First-principles data

Ga4AlAsSb4 (Imm2), neutral Al-on-Sb antisite (site 1 of 4), 30-atom simulation cell, with respect to the elemental phases by r2SCAN+rVV10 (remark: doubtful: it includes the strain energy of another functional's geometry) => defect formation energy 2.40 eV
Al2SbBi(110) slab (I-42d), t_film = 4.4 Å by sX-LDA => ionization energy 5.26 eV